First-principles data

CsCl-type MnPd (+3% biaxial strain in the (110) plane, other dimensions held) was studied in SevenNet-0 (machine-learned potential), where its strain energy equals 26.50 meV/atom and its half-trace of the in-plane stress tensor (compression negative) equals 8.657 GPa.
ordered NiGe0.125Si0.875 (#6) (+1.5% uniaxial strain along [100]) was studied in GGA-PBEsol (remark: doubtful), where its strain energy equals 1.485 meV/atom.
Within GGA-PBEsol, PbTa2O6 (Pnma) (-0.8% uniaxial strain along [001]) is found to have a strain energy of 0.465 meV/atom and a σ (uniaxial, tension positive) of -1.233 GPa.
Cd2AgCCl (#123) (+2.25% shear strain between [100] and [001]) was studied in GGA-PBE, where its strain energy equals 0.509 meV/atom and its σ_shear equals 0.385 GPa.
Within PET-OMat-S (machine-learned potential), SnPbS2 (#166) (+0.5% biaxial strain in the (11-20) plane) is found to have a strain energy of 0.406 meV/atom and a half-trace of the in-plane stress tensor (compression negative) of 0.482 GPa.
Within SevenNet-l3i5+D3(BJ) (machine-learned potential), Ga3InSe3S (#156) (-1.2% biaxial strain in the (0001) plane) is found to have a strain energy of 2.433 meV/atom and a half-trace of the in-plane stress tensor (compression negative) of -1.333 GPa.
LuCaBaAsO6 (#131) (+2% biaxial strain in the (001) plane) was studied in PET-OMat-S (machine-learned potential), where its strain energy equals 9.586 meV/atom and its half-trace of the in-plane stress tensor (compression negative) equals 5.635 GPa.
Within GGA-PBEsol, Au3Ag2In2Bi3 (C2/m) (+4.5% shear strain between [100] and [010]) is found to have a strain energy of 3.017 meV/atom and a σ_shear of 0.819 GPa.
nitratine (NaNO3) (R-3c) (+0.75% biaxial strain in the (0001) plane) was studied in GGA-PBE, where its strain energy equals 0.090 meV/atom and its half-trace of the in-plane stress tensor (compression negative) equals 0.430 GPa.
Within PET-OMat-S (machine-learned potential), WP2 (tungsten diphosphide) (#12) (-2.25% uniaxial strain along [100], other dimensions held) is found to have a strain energy of 8.640 meV/atom and a σ (uniaxial, tension positive) of -8.566 GPa.
An isolated sheet of SnCuO2 (+1.6% uniaxial strain in its plane, at right angles to a shortest lattice vector, other dimensions held) was studied in GGA-PBEsol, where its strain energy equals 1.721 meV/atom and its σ2D (uniaxial, tensile positive) equals 1.167 N/m.
wurtzite silicon carbide (+2.4% biaxial strain in the (10-10) plane) was studied in MS2, where its strain energy equals 19.71 meV/atom and its half-trace of the in-plane stress tensor (compression negative) equals 12.82 GPa.